{"compound": "gaseous AlH2Ph", "system": "name: dihydrido(phenyl)aluminium", "method": "r2SCAN-D4//ωB97X-D3(BJ)", "remark": "not checked against measurements", "IP_vert [eV]": 9.13, "IP_ad [eV]": 8.72, "vertical first electron affinity [eV]": 0.49, "adiabatic electron affinity EA_ad [eV]": 0.65, "anion vertical electron detachment energy (VEDE) [eV]": 1.23}
{"compound": "gaseous CdI", "system": "name: cadmium monoiodide", "method": "r2SCAN-D4//ωB97X-D3(BJ)", "remark": "not checked against measurements", "IP_vert [eV]": 8.24, "IP_ad [eV]": 8.24, "adiabatic electron affinity EA_ad [eV]": 2.34}
{"compound": "gaseous Sb(SiMe3)", "system": "name: (trimethylsilyl)antimony", "method": "B2GP-PLYP-D3(BJ)//ωB97X-D3(BJ)", "remark": "not checked against measurements", "IP_vert [eV]": 7.89, "AIE (cation rearranges) [eV]": 7.65, "vertical first electron affinity [eV]": 1.30, "adiabatic electron affinity EA_ad [eV]": 1.43, "anion vertical electron detachment energy (VEDE) [eV]": 1.53}
{"compound": "gaseous nBu", "system": "name: butyl radical", "method": "ωB97M-V//ωB97X-D3(BJ)", "remark": "not checked against measurements", "IP_vert [eV]": 8.18, "AIE (cation rearranges) [eV]": 6.95}
{"compound": "gaseous TaCl4Br", "system": "name: bromotetrachlorotantalum", "method": "r2SCAN-D4//ωB97X-D3(BJ)", "remark": "not checked against measurements", "IP_vert [eV]": 10.30, "IP_ad [eV]": 9.66, "vertical first electron affinity [eV]": 2.14, "adiabatic electron affinity EA_ad [eV]": 2.38, "anion vertical electron detachment energy (VEDE) [eV]": 2.59}
{"compound": "gaseous InCl3(NH3)", "system": "name: amminetrichloroindium", "method": "ωB97M-V//ωB97X-D3(BJ)", "remark": "not checked against measurements", "IP_vert [eV]": 11.16, "IP_ad [eV]": 10.16, "vertical first electron affinity [eV]": 0.24, "adiabatic electron affinity EA_ad [eV]": 1.49, "anion vertical electron detachment energy (VEDE) [eV]": 2.75}
{"compound": "gaseous SiFI2", "system": "name: fluorodiiodosilyl radical", "method": "PBE0-D3(BJ)//ωB97X-D3(BJ)", "remark": "not checked against measurements", "IP_vert [eV]": 8.54, "vertical first electron affinity [eV]": 2.08, "adiabatic electron affinity EA_ad [eV]": 2.99, "anion vertical electron detachment energy (VEDE) [eV]": 3.51}
{"compound": "gaseous SiCl2(PH3)", "system": "name: dichloro(phosphine)silicon", "method": "CCSD(T)//ωB97X-D3(BJ)", "remark": "not checked against measurements", "IP_vert [eV]": 8.63, "IP_ad [eV]": 7.84, "adiabatic electron affinity for forming the anion as weakly bound fragments [eV]": 1.05, "VDE (fragmented anion, loosely held together) [eV]": 1.56}
{"compound": "gaseous LuH3", "system": "name: lutetium trihydride", "method": "PBE0-D3(BJ)//ωB97X-D3(BJ)", "remark": "not checked against measurements", "IP_vert [eV]": 9.37, "AIE (cation rearranges) [eV]": 7.51, "vertical first electron affinity [eV]": 0.54, "adiabatic electron affinity EA_ad [eV]": 0.90, "anion vertical electron detachment energy (VEDE) [eV]": 1.01}
{"compound": "gaseous nPrCOOH", "system": "name: butyric acid", "method": "PBE0-D3(BJ)//ωB97X-D3(BJ)", "IP_vert [eV]": 10.36}
{"compound": "gaseous [CuBr]2", "system": "name: copper monobromide dimer", "method": "B2GP-PLYP-D3(BJ)//ωB97X-D3(BJ)", "IP_vert [eV]": 8.99}
{"compound": "gaseous GeEt2Cl2", "system": "name: dichlorodiethylgermane", "method": "ωB97M-V//ωB97X-D3(BJ)", "remark": "not checked against measurements", "IP_vert [eV]": 10.15, "IP_ad [eV]": 9.44, "adiabatic electron affinity EA_ad [eV]": 0.67, "anion vertical electron detachment energy (VEDE) [eV]": 2.66}
{"compound": "gaseous TiCpH2", "system": "name: (cyclopentadienyl)dihydridotitanium", "method": "PBE0-D3(BJ)//ωB97X-D3(BJ)", "remark": "not checked against measurements", "IP_vert [eV]": 7.47, "AIE (cation rearranges) [eV]": 6.25, "vertical first electron affinity [eV]": 0.71, "adiabatic electron affinity EA_ad [eV]": 0.95, "anion vertical electron detachment energy (VEDE) [eV]": 1.11}
{"compound": "gaseous Ti(NEtMe)3", "system": "name: tris(ethylmethylamido)titanium", "method": "r2SCAN-D4//ωB97X-D3(BJ)", "remark": "not checked against measurements", "IP_vert [eV]": 5.56, "AIE (cation rearranges) [eV]": 5.02, "adiabatic electron affinity EA_ad [eV]": 0.16, "anion vertical electron detachment energy (VEDE) [eV]": 0.50}
{"compound": "gaseous SnCl4(py)", "system": "name: tetrachloro(pyridine)tin", "method": "ωB97M-V//ωB97X-D3(BJ)", "remark": "not checked against measurements", "IP_vert [eV]": 10.57, "vertical first electron affinity [eV]": 0.65, "adiabatic electron affinity EA_ad [eV]": 2.04, "anion vertical electron detachment energy (VEDE) [eV]": 3.20}
{"compound": "gaseous Fe(CO)4(CNMe)", "system": "name: tetracarbonyl(methyl isocyanide)iron", "method": "B2GP-PLYP-D3(BJ)//ωB97X-D3(BJ)", "remark": "not checked against measurements; the double hybrid and the other functionals disagree", "IP_vert [eV]": 9.00, "IP_ad [eV]": 8.55}
{"compound": "gaseous InMe(PH3)", "system": "name: methyl(phosphine)indium", "method": "B2GP-PLYP-D3(BJ)//ωB97X-D3(BJ)", "remark": "not checked against measurements", "IP_vert [eV]": 7.10, "IP_ad [eV]": 6.78}
{"compound": "gaseous Si(vinyl)F3", "system": "name: trifluoro(vinyl)silane", "method": "r2SCAN-D4//ωB97X-D3(BJ)", "remark": "not checked against measurements", "IP_vert [eV]": 11.19, "IP_ad [eV]": 10.39}
{"compound": "gaseous SnH2Br2", "system": "name: dibromodihydridotin", "method": "r2SCAN-D4//ωB97X-D3(BJ)", "remark": "not checked against measurements; an electronic state is unsure", "IP_vert [eV]": 10.02}
{"compound": "gaseous BH(NH2)", "system": "name: amidohydridoboron", "method": "CCSD(T)//ωB97X-D3(BJ)", "remark": "not checked against measurements", "IP_vert [eV]": 8.05, "IP_ad [eV]": 6.92}
{"compound": "gaseous cyclopentanone", "method": "ωB97M-V//ωB97X-D3(BJ)", "IP_vert [eV]": 9.30, "IP_ad [eV]": 9.14}
{"compound": "gaseous NiCl2(OH2)", "system": "name: aquadichloronickel", "method": "PBE0-D3(BJ)//ωB97X-D3(BJ)", "remark": "not checked against measurements", "IP_vert [eV]": 10.21, "IP_ad [eV]": 9.98, "vertical first electron affinity [eV]": 1.95, "adiabatic electron affinity for forming the anion as weakly bound fragments [eV]": 2.49, "VDE (fragmented anion, loosely held together) [eV]": 3.40}
{"compound": "gaseous HfCpF2", "system": "name: (cyclopentadienyl)difluorohafnium", "method": "CCSD(T)//ωB97X-D3(BJ)", "remark": "not checked against measurements", "IP_vert [eV]": 6.85, "IP_ad [eV]": 6.76, "vertical first electron affinity [eV]": 0.53, "adiabatic electron affinity EA_ad [eV]": 0.62, "anion vertical electron detachment energy (VEDE) [eV]": 0.65}
{"compound": "gaseous VCl3(NMe2)", "system": "name: trichloro(dimethylamido)vanadium", "method": "r2SCAN-D4//ωB97X-D3(BJ)", "remark": "not checked against measurements", "IP_vert [eV]": 8.04, "vertical first electron affinity [eV]": 1.93, "adiabatic electron affinity EA_ad [eV]": 2.47, "anion vertical electron detachment energy (VEDE) [eV]": 2.80}
{"compound": "gaseous BMe3(NMe3)", "system": "name: trimethyl(trimethylamine)boron", "method": "B2GP-PLYP-D3(BJ)//ωB97X-D3(BJ)", "remark": "not checked against measurements", "IP_vert [eV]": 9.34, "IP_ad [eV]": 8.06}
{"compound": "gaseous As(O)H2", "system": "name: dihydridooxoarsenic", "method": "ωB97M-V//ωB97X-D3(BJ)", "remark": "not checked against measurements; spin-contaminated", "IP_vert [eV]": 10.12}
{"compound": "gaseous SnMe2F", "system": "name: fluorodimethyltin", "method": "PBE0-D3(BJ)//ωB97X-D3(BJ)", "remark": "not checked against measurements", "IP_vert [eV]": 8.04, "IP_ad [eV]": 7.06, "vertical first electron affinity [eV]": 1.40, "adiabatic electron affinity EA_ad [eV]": 2.02, "anion vertical electron detachment energy (VEDE) [eV]": 2.38}
{"compound": "gaseous Sb(vinyl)", "system": "name: vinylantimony", "method": "B2GP-PLYP-D3(BJ)//ωB97X-D3(BJ)", "remark": "not checked against measurements", "IP_vert [eV]": 7.77, "IP_ad [eV]": 7.75, "vertical first electron affinity [eV]": 1.07, "adiabatic electron affinity EA_ad [eV]": 1.14, "anion vertical electron detachment energy (VEDE) [eV]": 1.14}
{"compound": "gaseous SiMeCl2", "system": "name: dichloro(methyl)silicon", "method": "CCSD(T)//ωB97X-D3(BJ)", "remark": "not checked against measurements", "IP_vert [eV]": 8.47, "IP_ad [eV]": 7.26, "vertical first electron affinity [eV]": 1.33, "anion vertical electron detachment energy (VEDE) [eV]": 3.00}
{"compound": "gaseous MoOBr4", "system": "name: tetrabromooxomolybdenum", "method": "B2GP-PLYP-D3(BJ)//ωB97X-D3(BJ)", "remark": "not checked against measurements", "IP_vert [eV]": 9.80, "AIE (cation rearranges) [eV]": 9.09, "vertical first electron affinity [eV]": 3.96, "adiabatic electron affinity EA_ad [eV]": 4.20, "anion vertical electron detachment energy (VEDE) [eV]": 4.22}
{"compound": "gaseous GeCl2Br2", "system": "name: dibromodichlorogermane", "method": "r2SCAN-D4//ωB97X-D3(BJ)", "remark": "this method's mean absolute error is over its lab check's limit", "IP_vert [eV]": 10.48}
{"compound": "gaseous SnCl2(NEtMe)", "system": "name: dichloro(ethylmethylamido)tin", "method": "B2GP-PLYP-D3(BJ)//ωB97X-D3(BJ)", "remark": "not checked against measurements", "IP_vert [eV]": 8.85, "vertical first electron affinity [eV]": 2.48, "adiabatic electron affinity EA_ad [eV]": 3.08, "anion vertical electron detachment energy (VEDE) [eV]": 3.70}